First-principles data

a-InGaZnO4 (low density, 4.75 g/cc), Ga atom (bonded to 4 O; 3.15 Å from the defect) at interstitial H (charge -1; as H on metal; nearest metals Ga at 1.6 Å, In at 2.9 Å, Zn at 2.9 Å, In at 3.1 Å and Zn at 3.1 Å) by HSE06 on r2SCAN geometries (remark: such values missed their lab check; a learned potential made the glass; the structure isn't a minimum in HSE06; usually not the lowest form at this charge; includes a lasting rearrangement of the glass) → gallium-71 quadrupolar coupling C_Q -20.9 MHz
glassy Ga2O3, Ga atom (bonded to 4 O; 3.29 Å from the defect) at interstitial H (charge -1; as a hydroxyl; nearest metals Ga at 2.2 Å, Ga at 2.7 Å, Ga at 3.0 Å, Ga at 3.2 Å and Ga at 3.3 Å) by r2SCAN (remark: such values missed their lab check; a learned potential made the glass; metals trap two of the electrons, and in HSE06 such forms are almost never as stable as charge +1; includes a lasting rearrangement of the glass) → gallium-71 quadrupolar coupling C_Q -14.2 MHz, asymmetry parameter η of the electric field gradient tensor 0.15